Calculated properties

antifluorite Ca2Sn by PET-OMAD-S (machine-learned potential) → formation enthalpy -0.64 eV atom⁻¹
InSbTe4 in C2/m by rVV10 (remark: doubtful: it includes the strain energy of another functional's geometry) → formation enthalpy -0.05 eV atom⁻¹
NaLiAg2Sr2S4 in Cm by BEEF-vdW → formation enthalpy -1.32 eV atom⁻¹
In4AlN4As in Imm2 by SevenNet-l3i5 (machine-learned potential) → formation enthalpy -0.06 eV atom⁻¹
MgSnZn2Te4 in I-4 by PBEsol → formation enthalpy -0.34 eV atom⁻¹
HfRhAu2 in P4/mmm by LDA → formation enthalpy -0.51 eV atom⁻¹
In5GaP5Bi in Pmm2 by TPSS (remark: doubtful: it includes the strain energy of another functional's geometry) → formation enthalpy -0.13 eV atom⁻¹
GeHfO3 in R3m by vdW-DF-C09 (remark: doubtful: it includes the strain energy of another functional's geometry) → formation enthalpy -2.74 eV atom⁻¹
In4BSb5 in Imm2 by SCAN+rVV10 (remark: doubtful: it includes the strain energy of another functional's geometry) → formation enthalpy 0.06 eV atom⁻¹
LaBiO2Cl2 in P4mm by PBEsol → formation enthalpy -2.30 eV atom⁻¹
ZnIn4P4S in R3m by r2SCAN+D4+SOC (remark: doubtful: it includes the strain energy of another functional's geometry) → formation enthalpy -0.46 eV atom⁻¹
Sr2SeTe in R-3m by r2SCAN → formation enthalpy -2.20 eV atom⁻¹
NbV7Ru4 in Cm by MACE-MPA-0 (machine-learned potential) → formation enthalpy -0.28 eV atom⁻¹
InAl3N3As in Pm by r2SCAN → formation enthalpy -0.81 eV atom⁻¹
RbNaMg2As2 in P4mm by MACE-MPA-0 (machine-learned potential) → formation enthalpy -0.62 eV atom⁻¹
ZrNiAgAl in P-6m2 by r2SCAN+rVV10 → formation enthalpy -0.34 eV atom⁻¹
Sc3Al2N5 in R-3m by BLYP (remark: doubtful: it includes the strain energy of another functional's geometry) → formation enthalpy -1.82 eV atom⁻¹
Mg2Rh3In in Cmmm by optB88-vdW (remark: doubtful: it includes the strain energy of another functional's geometry) → formation enthalpy -0.51 eV atom⁻¹
MgLa2Y in I-4m2 by PBEsol → formation enthalpy 0.01 eV atom⁻¹
CsHg2InSe4 in I222 by HSE06 → formation enthalpy -0.69 eV atom⁻¹
CaScTaIr2 in I-4m2 by OFR2 → formation enthalpy -0.64 eV atom⁻¹
MgZn4S4Te in R3m by LDA (remark: doubtful: it includes the strain energy of another functional's geometry) → formation enthalpy -0.86 eV atom⁻¹
ErNbAl4 in F-43m by r2SCAN → formation enthalpy -0.51 eV atom⁻¹
MgRh6Si4 in P-6m2 by HSE06 → formation enthalpy -1.03 eV atom⁻¹